Calculated properties

Crystal; System; Functional; Remark; net areal density of Ni atoms added per cycle at 400 °C [atoms/nm²]; net areal density of Si atoms added per cycle at 400 °C [atoms/nm²]
Ni(iPr-dad)2/SiH3Cl thermal ALD process for NiSi on NiSi(111) with mixed Ni/Si termination; doses: 10 Pa for 2 s then 100 Pa for 10 s, with 5 s purges, iPr-dad: 1,4-diisopropyl-1,4-diazabutadiene; a mean-field microkinetic model on optB88-vdW//rev-vdW-DF2 (worse than guessing on published processes); "this model missed its lab check; growth from the precursor alone may be false; the model has no sink for the precursor's carbon, so any that stays limits growth; no growth of NiSi, with solid SiC favoured; that may be false, as this functional puts deposition too far uphill; not yet steady"; 0.00; 0.00